First-principles data

| Crystal | Space group | Method | Remark | Formation enthalpy [eV atom⁻¹] |
|---|---|---|---|---|
| monoclinic ordered In0.25Ga0.75P0.5Sb0.5 | Cc | WC | doubtful: it includes the strain energy of another functional's geometry | -0.14 |
| orthorhombic MnRuLaSi2 | F222 | DFT (r2SCAN) | - | -0.75 |
| InMoN2 | R-3m | vdW-DF-cx | doubtful: it includes the strain energy of another functional's geometry | -0.25 |
| Y3O | P6322 | DFT (PBEsol) | - | -1.46 |
| RhIn | C2/m | TPSS | doubtful: it includes the strain energy of another functional's geometry | -0.32 |
| orthorhombic Ba3C | Cmme | r²SCAN+D3(BJ) | - | 0.46 |
| cubic SnPt2Cr | Fm-3m | MACE-MPA-0 (machine-learned potential) | not the ground state | -0.23 |
| rhombohedral CoRuGe2Si2 | R-3m | SevenNet-l3i5 (machine-learned potential) | - | -0.25 |
| rhombohedral La2S2Se | R-3m | PET-OMat-S+D3(BJ) (machine-learned potential) | - | -2.10 |
| monoclinic TiSeO5 | C2/c | DFT (r2SCAN) | - | -1.75 |
| tetragonal Al4Mn3PdY2 | P-4m2 | AM05 | doubtful: it includes the strain energy of another functional's geometry | -0.17 |
| monoclinic NiPdTi2Si4 | Pm | DFT (PBEsol) | - | -0.54 |